DFT results

InAl3As4 [P-43m], Sn on Al's site, an ordered alloy by HSE06 => d<sub>min</sub>(Sn–As), q = +1 2.60 angstrom, Sn displacement from the ideal lattice site, charge state +1 0.00 angstrom, d<sub>min</sub>(Sn–As), q = 0 2.68 angstrom, Sn displacement from the ideal lattice site, charge state 0 0.05 angstrom, d<sub>min</sub>(Sn–As), q = -1 2.63 angstrom, Sn displacement from the ideal lattice site, charge state -1 1.30 angstrom